{"formula": "Fe₃Co₇", "sg": "#123", "xc": "r2SCAN", "volume [A^3/atom]": 11.2}
{"formula": "Zr4O6(OH)4·H2O", "sg": "C2/c", "xc": "r2SCAN", "ρ_calc [g/cm³]": 4.44, "formation energy with respect to competing phases [meV/atom]": 40, "cohesive energy of the solid [eV per atom]": 5.79}